Computed values

We ran r²SCAN+rVV10 on NaLi₂Ti₈Ga₇Al₂ (Cmcm, orthorhombic) and found that its formation energy is -0.45 eV/atom. We ran r²SCAN on Cs₂BeTi₃O₈ (Pc, monoclinic) and found that its formation energy is -2.96 eV/atom.